We ran DFT (LDA) on ZrWSn2Se4S4 (space group No. 12) (+0.75% biaxial strain in the (100) plane) and found that its atomic volume is 23.8 Å³/atom.